Simulation summary

Formula & Symmetry & Method & Remark & B/G ratio & P-wave velocity V$_P$ [km/s] & Shear wave velocity [km/s] & v$_m$ [km/s] & θ$_{Debye}$ [K] & Lower limit of lattice thermal conductivity [W/mK] & measured \\
\hline
SrMgRhCu & R3m & r²SCAN & metallic, and in good metals electrons carry most of the heat & 2.06 & 4.04 & 2.19 & 2.44 & 257 & 0.59 & - \\
body-centered cubic mercury & - & r²SCAN & metallic, and in good metals electrons carry most of the heat & 5.77 & 1.37 & 0.51 & 0.58 & 58 & 0.15 & Hg (solid, R-3m): longitudinal speed of sound 1.7 km/s (solid, probably near melting point), Debye temperature 97 K (calorimetric) \\
Co$_2$Pd & P$\bar{3}$m1 & r²SCAN & metallic, and in good metals electrons carry most of the heat & 2.36 & 5.64 & 2.94 & 3.29 & 424 & 1.2 & - \\
MgAl2O4 & R3m & r²SCAN & - & 1.84 & 9.81 & 5.51 & 6.13 & 864 & 2.6 & MgAl2O4 (Fd-3m): Debye temperature 862 K (300 K, from elastic constants, derived from measured elastic moduli at T); MgAl2O4 (spinel, Fd-3m): longitudinal speed of sound 9.95 km/s, transverse speed of sound 5.471 km/s (single crystal, 298 K, Hill average from single-crystal elastic constants, ultrasonic pulse) \\
Pt$_6$GaSn & P4/mmm & r²SCAN & metallic, and in good metals electrons carry most of the heat & 3.07 & 4.28 & 2.04 & 2.29 & 273 & 0.74 & - \\
trigonal NaMn(SCN)3·3H2O & P-3 & r2SCAN+rVV10 & - & 2.34 & 4.03 & 2.10 & 2.35 & 296 & 0.82 & - \\
MoPd$_5$Ag$_2$ & I4/mmm & r²SCAN & metallic, and in good metals electrons carry most of the heat & 2.60 & 4.72 & 2.38 & 2.67 & 319 & 0.85 & - \\
Y$_4$PS$_3$ & Cmmm & r²SCAN & metallic, and in good metals electrons carry most of the heat & 1.66 & 6.05 & 3.50 & 3.88 & 415 & 0.94 & - \\
minyulite (KAl$_2$(PO$_4$)$_2$F·4H$_2$O) & - & r2SCAN+rVV10 & - & 1.61 & 6.65 & 3.87 & 4.30 & 605 & 1.8 & - \\
ZrAgAuZn & F$\bar{4}$3m & r²SCAN & metallic, and in good metals electrons carry most of the heat & 4.39 & 3.96 & 1.66 & 1.87 & 215 & 0.60 & - \\
BaCo$_2$(PO$_4$)$_2$ & P$\bar{3}$ & r2SCAN+U & - & 3.74 & 5.36 & 2.38 & 2.69 & 321 & 0.91 & - \\
Ni$_6$Pt$_5$ & P1 & r²SCAN & metallic, and in good metals electrons carry most of the heat & 2.49 & 4.64 & 2.37 & 2.66 & 336 & 0.94 & - \\